With GGA-PBE, we obtain for the (11-20) surface of Zn2SSe (P3m1) (5.9 Å film) an average nearest-neighbor distance of 2.344 Å, a distance between the top and bottom atomic planes of the slab of 4.416 Å and a minimum distance between any two atoms of 2.267 Å.

Calculations on a sheet of Fe2SSe (P4mm) (4 layers) with rev-vdW-DF2 (remark: doubtful) yield an average nearest-neighbor distance of 2.194 Å, a vertical height h between the lowest and highest atoms of 18.37 Å and an average spacing between adjacent layers of 5.253 Å.

Calculations on a nanosheet of Pt2S2SeTe (P3m1) (3-layer stack) with PBE+D3(BJ) yield an average nearest-neighbor distance of 2.496 Å, a vertical height h between the lowest and highest atoms of 26.85 Å and an average spacing between adjacent layers of 9.621 Å.

With GGA-PBEsol, we obtain for a NbVO5(010) slab (Cm) (t_film = 9.3 Å) an average nearest-neighbor distance of 1.734 Å, a distance between the top and bottom atomic planes of the slab of 8.456 Å and a minimum distance between any two atoms of 1.588 Å.

Calculations on a ZrMoN2(11-20) slab (P-6m2) (t_film = 7.3 Å) with GGA-PBEsol yield an average nearest-neighbor distance of 2.100 Å, a distance between the top and bottom atomic planes of the slab of 6.096 Å and a minimum distance between any two atoms of 1.985 Å.

With GGA-PBEsol, we obtain for the (11-20) surface of In2GaAlO6 (R-3) (5.3 Å film) an average nearest-neighbor distance of 1.911 Å, a distance between the top and bottom atomic planes of the slab of 4.528 Å and a minimum distance between any two atoms of 1.816 Å.

With GGA-PBEsol, we obtain for the (010) surface of Al2Cu (Cmcm) (11.7 Å film) an average nearest-neighbor distance of 2.625 Å, a distance between the top and bottom atomic planes of the slab of 10.14 Å and a minimum distance between any two atoms of 2.533 Å.

With GGA-PBE, we obtain for a BaAg2S2(10-11) slab (P-3m1) (t_film = 13.5 Å) an average nearest-neighbor distance of 2.649 Å, a distance between the top and bottom atomic planes of the slab of 13.48 Å and a minimum distance between any two atoms of 2.347 Å.